Calculated properties

Compound  Space group  System  experimental value  Theory  Remark  Net moment [μB per atom]
zinc chromium fluoride ZnCrF6  #148  -  -  GAM  -  0.25
strontium lanthanum cobalt nitride SrLaCo2N2  #115  constrained to the SrLaRh2N2 lattice  -  r2SCAN meta-GGA  -  0.50
VGaFe2  P4/mmm  on the lattice of VGaRu2  -  DFT-LDA  -  0.00
A15 AlV3  -  under uniaxial strain of -0.75% in the [110] direction  -  HSE06 hybrid DFT  -  0.49
Rh-Ni-Ga compound Rh3NiGa2  #164  shear strain of +0.75% between the [0001] and [11-20] directions  -  rMS-RPBEl  -  0.29
L12 Fe3Ge  -  -  saturation moment per atom = 1.65 μB (cubic)  LAK  -  2.00
tantalum vanadium iridium oxide TaVIr2O8  #71  (001)-plane biaxial strain: -1%  -  optB88-vdW  -  0.08
YMn2Sn2  I4/mmm  -  -  HSE06 hybrid DFT  not the ground state  1.62